Simulation summary

Calculations on a hydrogen interstitial (H_i) in GaAs (-1 charge state, excluding phonon scattering by free carriers) with HSE06 (partly with r2SCAN force constants) + T-matrix and Boltzmann transport (remark: the same calculation in r2SCAN missed its lab check on dopants that give free carriers; the defect's scattering is probably a little low; from a small supercell, whose images affect the defect strongly) yield a k_L (300 K, defect conc. 1e17 cm⁻³) of 46.1 W/mK, a 300 K lattice thermal conductivity at a defect density of 1E18 cm-3 of 45.4 W/mK, a phononic thermal conductivity at room temperature with 1 × 10¹⁹ defects per cubic centimetre of 40.6 W/mK, a lattice thermal conductivity (LTC) with 1 × 10^20 defects/cm^3 at room temperature of 25.6 W/mK and a phononic thermal conductivity at room temperature with 1 × 10²¹ defects per cubic centimetre of 10.7 W/mK.

With r²SCAN, we obtain for AuCu3-type ScGa3 (remark: not checked against measurements) an A_FS (sum of spin-up and spin-down) of 33.2 Å⁻², a v_F (Fermi-surface average) of 9.49 ×10⁵ m/s and an electronic density of states at the Fermi energy, N(E_F) of 0.430 states/(eV atom).

With r²SCAN, we obtain for vacancy-mediated silicon diffusion in TiB2 [P6/mmm] (substitutional on the Ti site, paired with a Ti vacancy, chemical potentials limited by the elemental phases or spontaneous vacancy formation, competing compounds neglected) (remark: this method missed its lab check; may not be converged with the cell's size; an upper bound; diffusion in real samples may be far faster) a diffusion activation energy at the equilibrium vacancy concentration under Ti-rich conditions of 9.29 eV and a diffusion activation energy at the equilibrium vacancy concentration under B-rich conditions of 5.92 eV.

With scalar-relativistic PBE0, we obtain for an isolated system of one neutral magnesium atom and one neutral gold atom (ΔE = E_pair − ΣE_atom, lowest electronic state identified) (remark: not checked against measurements) a potential energy of interaction with the atoms 0.25 Å apart of 8961.4 eV, a potential energy of interaction with the atoms 0.3 Å apart of 5739.1 eV, a potential energy of interaction with the atoms 0.35 Å apart of 3864.8 eV, a potential energy of interaction with the atoms 0.4 Å apart of 2703.0 eV, a potential energy of interaction with the atoms 0.45 Å apart of 1933.7 eV and a potential energy of interaction with the atoms 0.5 Å apart of 1405.3 eV.

Calculations on an O atom (bonded to 1 In, 1 Ga and 1 Zn at 1.83 to 2.17 Å) in amorphous phase of In-Ga-Zn-O with 2:1:1 cation stoichiometry (no defects, quench #7) with r²SCAN (remark: such values missed their lab check; a learned potential made the glass) yield a C_Q(¹⁷O) of 5.05 MHz and a quadrupolar asymmetry parameter η_Q of 0.39.

Calculations on one O atom on free-standing pristine graphene with rev-vdW-DF2 on r2SCAN+rVV10 geometries (remark: barely checked against measurements) yield an E_ads at the preferred site (vs. isolated atom, > 0 if bound) of 2.18 eV and an energy relative to ½ O2 (at its deepest site) of 0.88 eV.

Calculations on one added water molecule (whole or as two hydroxyls) in amorphous In-Zn oxide (In:Zn = 1:2) (charge 0, as two hydroxyls, with O bonded to Zn at 1.99 Å, Zn at 2.14 Å, In at 2.27 Å, and O bonded to Zn at 2.09 Å, In at 2.17 Å) with r²SCAN (remark: a learned potential made the glass) yield a largest harmonic vibrational wavenumber with only the defect atoms free to move of 3398 cm⁻¹ and a mean q_Bader of that O of -1.29 e.

With B2GP-PLYP-D3(BJ)//ωB97X-D3(BJ), we obtain for the gas-phase dissociation MnH(CO)5 → MnH(CO)4 + CO (remark: not checked against measurements) a bond dissociation energy (BDE) at 0 K of 2.29 eV.

Calculations on a Ru atom (bonded to 4 O) of intact adsorbed RuO4 on Si(111), with one H on each top Si atom (coverage 0.87 per nm²) with r2SCAN on r2SCAN+rVV10 geometries (remark: at best metastable, as a reacted form is lower; a bond of the surface opens; less sure, as electrons probably drifted into a level that the hole pulls down) yield a Q_Bader of Ru (final state, incl. core-hole charge) of 1.46 e and a core-hole-induced increase in the adsorbate's Bader electron count (overestimates CT) of 0.84.

Calculations on the reactant complex of the gas-phase protolysis TiI4 + (CH3)2NNH2 → Ti(CH3N(CH3)NH)I3 + HI (singlet) with ωB97X-D3(BJ) yield a length of the Ti–I bond that is cleaved in the reaction of 2.64 angstrom, a MBO of the Ti–I bond that breaks in the reaction of 1.03, a length of the H–N bond that is cleaved in the reaction of 1.01 angstrom, a MBO of the H–N bond that breaks in the reaction of 0.92, a Ti–N separation for the bond created by the reaction of 2.19 angstrom and a Mayer bond order for the titanium–nitrogen bond established in the course of the reaction of 0.84.

Calculations on anatase-phase TiO2 ((101)-oriented film under +2% biaxial strain, space group C2/m) with GGA-PBEsol (remark: not checked against measurements) yield a lowest Γ-point optical phonon frequency (24-atom cell, no LO-TO splitting) of 57 cm⁻¹ and an ω_max(Γ) (optical modes, 24-atom cell, no LO-TO splitting) of 791 cm⁻¹.

With HSE06 on r2SCAN+rVV10 geometries, we obtain for polar orthorhombic (Pca21) ZrO2 with Al on 6.25% of the cation sites and compensating vacancies on 1.56% of the O sites (clamped to the polar phase's (111) plane at -1% biaxial strain, in its own lowest orientation, one quasi-random Zr30Al2O63 cell) (remark: not checked against measurements; the polar phase is strongly distorted; the best-oriented polar phase is strongly distorted) a highest occupied energy level vs. that of the ferroelectric Pca2_1 film, aligned on the anions of 0.00 eV and a ΔE_C relative to the polar Pca21 film (aligned at the anions) of 0.00 eV.